Crystal  Symmetry  Method  Remark  Relative energy vs. the P63mc polymorph [meV/atom]
CuSnZr  P6<sub>3</sub>/mmc  LDA  doubtful: it includes the strain energy of another functional's geometry  12.99
ordered Cd<sub>0.5</sub>Zn<sub>0.5</sub>S  P3m1  LDA  doubtful: it includes the strain energy of another functional's geometry  1.82
BaO<sub>3</sub>Pd  P6<sub>3</sub>/mmc  LDA (VWN)  doubtful: it includes the strain energy of another functional's geometry  15.06
barium oxide  F-43m  rigid-ion Morse (force field)  -  90.51
AlCTaZr  P-6m2  HSE06  doubtful: it includes the strain energy of another functional's geometry  10.28